Computed values

| Formula | Symmetry | System | Method | Result |
|---|---|---|---|---|
| SrNi3As3 | Pm-3 | - | r2SCAN meta-GGA | volume 19 Å³/atom |
| Ba3GeTe5 | Pnma | temperature: 300 | r2SCAN+rVV10 | c-axis phonon thermal conductivity κph at room temperature (Boltzmann transport equation, r²SCAN meta-GGA) 0.30 W/mK |